Computed values

We ran r2SCAN+rVV10 on one lithium atom on an unsupported 1H-phase MoTe2 monolayer with one tellurium vacancy on the upper side (remark: not checked against measurements) and found that its barrier to pass through the sheet from where it lands (from above) is 2.46 eV and its barrier to pass through the sheet from where it lands (from below) is 1.90 eV.
We ran r2SCAN+rVV10 on the reaction Hf(NMe2)4 → C8H23HfN4* + H* (by C-H scission, on the surface's metal atoms; Hf(NMe2)4 = tetrakis(dimethylamido)hafnium) on Ru(0001) with O adatoms occupying 25% of the hcp hollow sites in a (2×2) array (1.01 nm² surface unit cell) (remark: not checked against measurements) and found that its reaction energy (from the separated reactants to the adsorbed products) is -2.69 eV.
We ran LC-ωPBE-D3(BJ)/SMD//B3LYP-D4 on the Si-N cleavage reaction in the SiN_x wet etch by aqueous H2SO4 (model cluster Si(OH)3-NHSiH3) (associative mechanism, 3 additional explicit waters, preformed etchant complex at 1 mol/L) (remark: this method missed its lab check; the change with temperature is unreliable; ωB97M-V's Si-N barriers are far below those from measured etch rates) and found that its log10 of the Eyring rate per bond in s⁻¹ (80 °C, 1 mol/L of preassociated etchant) is 6.7 and its log10 of the Eyring rate per bond in s⁻¹ (160 °C, 1 mol/L of preassociated etchant) is 5.8.
We ran LDA on r2SCAN+rVV10 geometries on F in place of O at the 180° domain wall on (100) in polar orthorhombic (Pca21) HfO2 (with the tetragonal pattern reversed and the polar layers in register, charge +1, defect at (0.25, 0.75, 0.25) of the non-polar parent's cell, 3-fold O site, one defect per 51 Å² of wall) (remark: not checked against measurements; the wall slides freely from some places; uncorrected for its images' field, which can attract the wall) and found that its binding energy to the wall (positive if they attract) is 0.274 eV.
When In_Co in alpha-cobalt is calculated with DFT-PBEsol, the local moment on the solute is -0.1 μB and the change in the total moment from the defect is -3.2 μB.
When the Ga_Si–H_i pair in quartz (silica) (P3221) (charge +1, spin 1/2, about C1 symmetry, nucleus: O with 1 Si at 1.70 Å and 1 Ga at 1.91 Å, with the most spin) is calculated with r2SCAN on HSE06 geometries (remark: HSE06, which gave the structure, may spread the hole too far), the quadrupole coupling eQVzz/h of ¹⁷O is -8.39 MHz and the net spin on the atom (in its Voronoi cell) is 0.604 electrons.
When SiMe3Cl adsorbed on hydroxylated wurtzite ZnO(0001), with 5.6 bridging OH per nm² (coverage 0.92 per nm², reacted: split into SiC3H9 (on O) and Cl (on Zn), 1 Si-Cl bond opened) is calculated with HSE06-D3//r2SCAN+rVV10 (remark: not checked against measurements; the slab has an unscreened polarization field; other products may be lower), the reactive adsorption energy from the gas (negative if exothermic) is -3.07 eV.
When O vacancy in amorphous In–Ga–Zn–O with a cation ratio In:Ga:Zn of 3:1:1 is calculated with DFT-HSE06 (remark: a learned potential made the glass; not checked against measurements; the RPA puts such levels lower in energy; leaves out sites that trap nothing; some of its traps are shallow in r2SCAN, and may ionise in a larger cell), the standard deviation over sites of the transition level (+2/0) is 0.33 eV, the standard deviation over sites of the transition level (+2/0, after any downhill hop at each charge) is 0.30 eV and the standard deviation over sites of the transition level (+2/0, with both charges kept at one site) is 0.34 eV.
We ran binary-encounter-Bethe (BEB) theory on Hartree-Fock orbitals with an ωB97M-V threshold on gaseous LuH2 (name: lutetium dihydride) (remark: not checked against measurements; Hartree-Fock's electronic state may differ from DFT's) and found that its total electron-impact ionization cross section at 50 eV is 6.08 Å², its total electron-impact ionization cross section at 70 eV is 6.05 Å², its total electron-impact ionization cross section at 100 eV is 5.69 Å², its total electron-impact ionization cross section at 200 eV is 4.49 Å², its total electron-impact ionization cross section at 500 eV is 2.87 Å² and its total electron-impact ionization cross section at 1000 eV is 1.91 Å².
We ran ωB97M-V//ωB97X-D3(BJ) on gaseous NiOCl (name: chlorooxonickel) and found that its ground-state spin multiplicity is 4.
When the gas-phase ligand-exchange reaction ZrF4 + Al(CH3)3 → Zr(CH3)F3 + Al(CH3)2F is calculated with collision-limit rate theory on PBE0-D3(BJ)//ωB97X-D3(BJ) (remark: not checked against measurements; no saddle was found, and the real rate may be far lower; the pair may be trapped as a complex), the log10 of an upper bound on the rate constant in cm³ molecule⁻¹ s⁻¹ (100 °C, high-pressure limit) is -10.7, the log10 of an upper bound on the rate constant in cm³ molecule⁻¹ s⁻¹ (200 °C, high-pressure limit) is -10.2, the log10 of an upper bound on the rate constant in cm³ molecule⁻¹ s⁻¹ (300 °C, high-pressure limit) is -9.9 and the log10 of an upper bound on the rate constant in cm³ molecule⁻¹ s⁻¹ (400 °C, high-pressure limit) is -9.7.
When a single Rh adatom on clean InP(110) is calculated with r2SCAN+rVV10, the distance to the nearest P atom (at the easiest hop's saddle) is 2.25 Å, the height above the clean surface's outermost atom (at the easiest hop's saddle) is -0.40 Å, the Bader charge (at the easiest hop's saddle) is -0.27 e and the magnitude of its Hirshfeld spin moment (at the easiest hop's saddle) is 0.56 μB.
When an additional lithium atom in the amorphous Si2N2O matrix (q = 0, ensemble mean over amorphous models, lowest-energy site in each) is calculated with HSE06 on r2SCAN geometries (remark: not checked against measurements; a learned potential made the glass; the guest binds to a flaw of the glass in some cells; charge or spin leaves the guest in some cells), the solution energy (against a free Li atom) is -2.35 eV.
We ran ωB97M-V//ωB97X-D3(BJ) on gaseous TiI3 (name: titanium triiodide) (remark: not checked against measurements; probably a little low, as the bonds to iodine come out too short) and found that its vertical electron affinity is 2.34 eV.
We ran optB88-vdW//rev-vdW-DF2 on Rh(C2H4)(acac)(a) → Rh(C2H4)(a) + acac(a) on rhodium(111) (acac: acetylacetonate) (remark: this method puts whole depositions too far uphill) and found that its reaction energy (each species adsorbed separately) is 0.04 eV.
We ran ωB97M-V//ωB97X-D3(BJ) on the gas-phase dissociation Fe(CO)4(OH2)⁺ → Fe(CO)3(OH2)⁺ + CO (remark: not checked against measurements; far from the other functionals; the double hybrid and the other functionals disagree; a ground state's spin is unsure) and found that its dissociation energy at 0 K is 0.49 eV.
When Mo6 cluster adsorbed on clean AlN(10-10) (adsorbed without reacting with the surface) is calculated with DFT-PBEsol (remark: the same calculation in r2SCAN+rVV10 missed its lab check; a larger cell may hold a lower, longer shape; the flat form isn't level), the energy of the heaped or upright form less the flat-lying form is 0.69 eV.
When an ordered monolayer of the thiol C12H10S (R-SH → RS* + H*, R = biphenyl-4-yl, H* on a surface anion) on pristine α-Al2O3(0001) (molecular coverage 5.11 nm⁻², 2 per periodic cell) is calculated with rev-vdW-DF2 (remark: not checked against measurements), the reaction energy per molecule (from the uncoated surface and the gas, negative if favourable) is -1.86 eV and the reaction energy per area (from the uncoated surface and the gas, negative if favourable) is -9.5 eV/nm².
When the gas-phase reaction Mg(NMe2)2 + NH3 → Mg(NH2)(NMe2) + HNMe2 is calculated with ωB97M-V//PBE0-D3(BJ) (remark: not checked against measurements), the reaction enthalpy at 298 K is -13.1 kJ/mol, the Gibbs energy of reaction at 298 K and 1 bar is -22 kJ/mol, the Gibbs energy of reaction at 500 K and 1 bar is -30 kJ/mol and the Gibbs energy of reaction at 700 K and 1 bar is -38 kJ/mol.
We ran optB88-vdW//rev-vdW-DF2 on SiHOH on Si-terminated hexagonal MoSi2(10-11) (remark: the same calculation in rev-vdW-DF2 missed its lab check) and found that its formation energy (against H2O(g), SiH4(g) and H2(g)) is -1.69 eV.
We ran DLPNO-CCSD(T)/CBS//B3LYP-D4 plus ωB97M-V/SMD solvation on H2O2-mediated oxidation of the silicon model compound SiH(SiH3)2–H at the Si–H bond in aqueous solution (extra explicit H2O: 3, etchant: 1 mol/L, reaction type: multistep oxidation) (remark: this method missed its lab check; in ωB97M-V/SMD it lies below a neighboring minimum, so is no barrier from that side) and found that its Gibbs energy of the first transition state relative to the separated reactants (Si-O forms and 2 H transfers, 25 °C) is 124.7 kJ/mol.
We ran DFT (LDA) on wurtzite ZnO with Cd on 33.3% of the cation sites (stress-free, one quasi-random Zn32Cd16O48 cell, uniform polarization reversal through the layered hexagonal structure) (remark: the same calculation in r2SCAN+rVV10 missed its lab check; real films switch at far lower fields) and found that its intrinsic coercive field from the path's steepest slope (forward) is 16.0 MV/cm and its intrinsic coercive field from the path's steepest slope (backward) is 16.2 MV/cm.
When parallel-stacked bilayer MoSe2 along the AbA BcB → AbA CaC sliding path (biaxial strain of +4%, stacking sequence read from the bottom up, capital letters denote anions) is calculated with optB86b-vdW (remark: not checked against measurements), the lattice constant (fixed at the lone layer's with this strain) is 3.423 Å, the change in the electrostatic potential step (vacuum above minus below) is 132.5 mV, the switchable 2D polarization (half the magnitude of the change in the vertical dipole per area) is 0.587 pC/m, the 2D elastic constant C11 of one layer is 86.3 N/m and the 2D elastic constant C12 of one layer is 19.9 N/m.
We ran PBEsol ΔSCF on HSE06 geometries on an added O atom (bonded to 1 H at 1.05 Å and 1 Si at 1.57 Å with an angle of 119°; 2.8 Å into the amorphous SiO2 from the interface) at a Si dangling bond (backed by three O) with added O (charge -1; 3.0 Å into the amorphous SiO2 from the interface) in a stack of SiO2-on-silicon system with (001) substrate orientation (remark: atoms' shifts narrowly missed their lab check; one small model of the interface; a bond of the stack has broken) and found that its core-level O 1s binding-energy shift (relative to the mean line inside the amorphous SiO2 without the defect) is -2.40 eV, its initial-state part of the O 1s shift (relative to the mean line inside the amorphous SiO2 without the defect) is -2.31 eV and its final-state (screening) part of the O 1s shift (relative to the mean line inside the amorphous SiO2 without the defect) is -0.09 eV.
When gaseous Se(NH2)(NEtMe) (name: amido(ethylmethylamido)selenium) is calculated with ωB97X-D3(BJ), the shortest Se-N distance (center to ligand) is 1.821 Å, the longest Se-N distance (center to ligand) is 1.843 Å and the N-Se-N angle is 101 degrees.
We ran rev-vdW-DF2 on the reaction AlH3(N(CH3)3)* → AlH2(N(CH3)3)* + H* on Al-terminated θ-CuAl2(001) precovered with 1.1 acac per nm² (1.83 nm² cell, acac: acetylacetonate) (remark: this method missed its lab check on clean surfaces' barriers) and found that its activation barrier from the adsorbed reactant is 0.56 eV and its energy of the transition state relative to the gas-phase reactant is -1.09 eV.
When an O atom (bonded to 1 Al at 1.82 Å, 1 W at 2.13 Å and 1 Zr at 2.18 Å; bonded to the added Al; 2.0 Å into the orthorhombic Hf0.5Zr0.5O2 from the electrode's outer plane that the polarization points towards) at Al on Zr's site (3.1 Å into the orthorhombic Hf0.5Zr0.5O2 from the electrode's outer plane that the polarization points towards) in a stack of W(001)/Hf0.5Zr0.5O2 (orthorhombic)/W(001) + 6.0 O/nm² is calculated with LAK ΔSCF on r2SCAN geometries (remark: atoms' shifts narrowly missed their lab check; one small model of the interface; the stack has a lower, rebuilt form; the shift's zero is unsure by a few tenths of an eV), the core-level O 1s binding-energy shift (relative to the mean line 3 to 5.5 Å from the metal in the orthorhombic Hf0.5Zr0.5O2 without the defect) is -0.63 eV.
We ran DFT-PBEsol on P21/c Hf0.5Zr0.5O2 with 6.25% of the cations replaced by Ge (in-plane lattice fixed to the polar phase's (111) plane at +3% biaxial strain, most stable orientation of this phase, one Hf15Zr15Ge2O64 special quasirandom structure) (remark: not checked against measurements) and found that its mean static permittivity (at fixed strain) is 21.0, its static permittivity normal to the film (at fixed strain, with its long axis at about 55° to the film's normal, its twofold axis at about 55° to the film's normal and the normal within its obtuse angle) is 20.7, its mean optical permittivity is 5.24, its lowest principal static permittivity (at fixed strain) is 17.0, its middle principal static permittivity (at fixed strain) is 21.8 and its highest principal static permittivity (at fixed strain) is 24.2.
When N on O's site with added F near the interface of amorphous SiO2 on amorphous InGaZnO4 (model 2) (3.5 Å into the amorphous InGaZnO4 from interface 1) is calculated with DFT-HSE06 (remark: one site in one model; includes a wider rearrangement of the stack; not checked against measurements), the binding energy (positive if bound) relative to interstitial F 7.0 Å into the amorphous InGaZnO4 (Fermi level at the CBM of amorphous InGaZnO4) is -0.07 eV.
When Se_Si in diamond cubic silicon (net charge +1, 1 unpaired e⁻, 1E20 defects/cc, free-carrier scattering omitted) is calculated with r2SCAN + T-matrix and Boltzmann transport (remark: this method missed its lab check on dopants that give free carriers; leaves out scattering by the defect's spin or reorientation), the mean phonon-defect scattering rate from the mass change alone (1 THz) is 0.095 ns⁻¹, the mean phonon-defect scattering rate from the mass change alone (1.5 THz) is 0.58 ns⁻¹, the mean phonon-defect scattering rate from the mass change alone (2 THz) is 2.5 ns⁻¹, the mean phonon-defect scattering rate from the mass change alone (3 THz) is 56 ns⁻¹, the mean phonon-defect scattering rate from the mass change alone (4 THz) is 89 ns⁻¹ and the mean phonon-defect scattering rate from the mass change alone (6 THz) is 43 ns⁻¹.
When tetragonal (P42/nmc) Hf0.5Zr0.5O2 with Be on 9.38% of the cation sites and compensating vacancies on 4.69% of the O sites (stress-free, one quasi-random Zr15Hf14Be3O61 cell) is calculated with DFT-HSE06 (remark: not checked against measurements; the tetragonal cell is distorted, and is tetragonal only on average), the mean optical permittivity is 4.37.
We ran PBE0-D3(BJ)//ωB97X-D3(BJ) on the gas-phase dissociation W(tBu)Cl5 → WCl5 + tBu (remark: not checked against measurements) and found that its bond dissociation energy at 0 K is 0.50 eV.